Calculated properties

According to r2SCAN, a Ga atom (bonded to 5 O; 3.76 Å from the defect) at interstitial H (charge -1; as a hydroxyl; nearest metals Ga at 2.5 Å, In at 2.7 Å, Zn at 3.0 Å, In at 3.4 Å and In at 3.5 Å) in amorphous InGaZnO4 quenched at 270 K/ps (remark: such values missed their lab check; a learned potential made the glass; it may ionize in a larger cell; metals trap two of the electrons, and in HSE06 such forms are almost never as stable as charge +1) has a quadrupole coupling C_Q of ⁷¹Ga of -7.3 MHz and a field-gradient asymmetry η of 0.70.